Simulation summary

Formula & Space group & System & Theory & Remark & Result \\
\hline
MgLa3N (magnesium lanthanum nitride) & Pmmm, No. 47 & -1% biaxial strain in the (010) plane & PBEsol & - & DOS within ~0.2 eV of E_F 1.088 states/eV per atom; energy difference ΔE with respect to the unstrained lattice 1.197 meV atom⁻¹; mean in-plane stress (negative in compression) -0.762 GPa \\
Ta5VCo10 intermetallic & Immm, No. 71 & +3% biaxial strain in the (001) plane & r²SCAN & doubtful: it relaxed to a cell whose proportions differ from the given one's by over 8% & magnetic moment 0.6 Bohr magnetons per atom \\
WMo3 & P2/m & +1.5% uniaxial strain along [001] & PBEsol & - & computed electronic band gap 0.0 eV \\
SrVF6 & R-3m & spins ferromagnetic & optB88-vdW & - & magnetic moment 0.1 Bohr magnetons per atom \\